HfCoAl in No. 157 | AM05 | density of states within about 0.4 eV of the Fermi level 0.701 states/eV per atom
TiCoGe in No. 157, Si_Ge defect (next to 6 Co and 3 Ti), site fraction 1/9 | N12 | density of states within about 0.4 eV of the Fermi level 0.838 states/eV per atom | spin polarisation near the Fermi level 1.16 % | net spin moment of the cell 0.624 μB | largest spin moment on one atom 0.088 μB